Calculated properties

Within r²SCAN+rVV10, C7H11N3O4 in No. 4 is found to have a calculated least direct gap of 4.38 eV. Within r²SCAN+rVV10, Ca8Sb5As in I-4 is found to have a states at the Fermi level of 0.67 per eV per atom. SrLa2Te4 in Cmcm was studied in r²SCAN+rVV10, where its gap slope with pressure equals -64.2 meV/GPa, its calculated gap slope with log volume equals 2.60 eV, its calculated least direct gap slope with log volume equals 2.36 eV and its hydrostatic bulk modulus equals 40.5 GPa. CrCs2PdS4 in No. 70 was studied in hybrid DFT (HSE06), where its calculated least direct gap equals 1.16 eV and its calculated band gap with spin-orbit coupling equals 1.09 eV. Within DFT (r2SCAN), Al6Ga5 in No. 12 is found to have a unscreened plasma energy of free electrons of 9.19 eV, a least unscreened plasma energy over polarisations of 8.34 eV, a lowest plasmon of 14.57 eV, a plasmonic quality −ε1/ε2 at 633 nm of 2.3, a sunlight absorbed by an opaque piece of 10 % and a daylight through a 10 nm film of 8 %. Within r²SCAN+rVV10, FeRbS2 in No. 15 is found to have an elastic constant (C46) of -2.3 GPa. As4CdIn2Si in No. 121 was studied in r²SCAN+rVV10 shifted to the HSE06 gap, where its refractive index at long wavelengths equals 3.33, its electronic permittivity equals 11.1, its refractive index at 589 nm equals 3.99, its birefringence at long wavelengths equals 0.001, its birefringence at 589 nm equals 0.092 and its onset of direct absorption at 1 per μm equals 1.09 eV. Within DFT (r2SCAN), AsCuMnS4 in No. 74 is found to have an elastic constant (C44) of 48.3 GPa, an elastic constant (C55) of 45.3 GPa and an elastic constant (C66) of 22.5 GPa. AmF6Fr2Rb in No. 166 was studied in DFT (r2SCAN), where its distance to the next valence band of its spin equals 0.00 eV. CsCoHfS3 in P21/m was studied in DFT (r2SCAN), where its nearest neighbours (Co–S) equals 2.29 Å, its nearest neighbours (Hf–S) equals 2.50 Å and its nearest neighbours (Cs–S) equals 3.45 Å. Within DFT (r2SCAN), BiCoZr2 in No. 11 is found to have an elastic constant (C46) of 12.2 GPa. Within DFT (r2SCAN), La3Au8Sn3 in C2/m is found to have an electrons per atom (filled shells, La 5d) of 2.2, a band centre from the Fermi level (filled shells, La 5d) of -2.80 eV, an electrons per atom (filled shells, La 4f) of 0.2, a band centre from the Fermi level (filled shells, La 4f) of -2.19 eV, an electrons per atom (filled shells, Au 5d) of 9.6 and a band centre from the Fermi level (filled shells, Au 5d) of -4.76 eV. Within DFT (r2SCAN), CmCd3P3 in P63/mmc is found to have a mean Bader basin volume (Cm) of 20.4 Å³, a mean Bader basin volume (Cd) of 21.3 Å³ and a mean Bader basin volume (P) of 26.9 Å³. Within r²SCAN+U+rVV10, hexagonal rubidium manganese trichloride is found to have a nearest neighbours (Mn–Cl) of 2.50 Å and a nearest neighbours (Rb–Cl) of 3.56 Å. Y2Rh4ZnGa3 in P-4m2 was studied in DFT (r2SCAN), where its unscreened plasma energy of free electrons equals 3.83 eV, its least unscreened plasma energy over polarisations equals 3.12 eV, its lowest plasmon equals 13.80 eV, its plasmonic quality −ε1/ε2 at 633 nm equals 0.21, its sunlight absorbed by an opaque piece equals 38 % and its daylight through a 10 nm film equals 24 %. Within DFT (r2SCAN), MgSbSc in No. 129 is found to have a plasma frequency of 2.79 eV, a rms Fermi velocity of 3.72 ×10⁵ m/s, a resistivity times mean free path of 25.8 ×10⁻¹⁶ Ω m², a lowest plasma frequency of 1.85 eV, a highest plasma frequency of 3.16 eV and a resistivity times mean free path along best axis of 21.4 ×10⁻¹⁶ Ω m². Within DFT (r2SCAN), Y3CuGe2 in Pnma is found to have a states at the Fermi level of 0.54 per eV per atom. InVO4 (indium vanadate) in No. 30 was studied in DFT (r2SCAN), where its energy of formation equals -2.22 eV per atom. Within DFT (r2SCAN), Hf2MoAl3 in R-3m is found to have a volume of 17.4 Å³ per atom. Within DFT (r2SCAN), GaRu2 in No. 139 is found to have a states at the Fermi level of 0.65 per eV per atom. Within DFT (r2SCAN), CaIn2Pd3 in No. 194 is found to have a unscreened plasma energy of free electrons of 5.61 eV, a least unscreened plasma energy over polarisations of 4.43 eV, a lowest plasmon of 10.88 eV, a plasmonic quality −ε1/ε2 at 633 nm of 1.3, a sunlight absorbed by an opaque piece of 31 % and a daylight through a 10 nm film of 49 %. Ag4LaMg2Sc in No. 166 was studied in DFT (r2SCAN), where its shear modulus equals 19.5 GPa, its Young's modulus equals 53.0 GPa, its Poisson ratio equals 0.36, its density equals 6.41 g/cm³, its hydrostatic bulk modulus equals 62.7 GPa and its universal anisotropy index equals 0.47. Within DFT (r2SCAN), Al4Ga4Mn4Y in No. 139 is found to have a field gradient Vzz (Ga) of -7.17 ×10²¹ V/m², a field gradient's asymmetry (Ga) of 0.29, a quadrupole coupling size (Ga) of 29.7 MHz, a highest NQR line (Ga) of 15.0 MHz, a field gradient Vzz (Al) of 3.08 ×10²¹ V/m² and a field gradient's asymmetry (Al) of 0.90. Zn5Al in P4/mmm was studied in DFT (r2SCAN), where its unscreened plasma energy of free electrons equals 10.34 eV, its least unscreened plasma energy over polarisations equals 9.55 eV, its lowest plasmon equals 12.92 eV, its plasmonic quality −ε1/ε2 at 633 nm equals 4.2, its sunlight absorbed by an opaque piece equals 10 % and its daylight through a 10 nm film equals 20 %.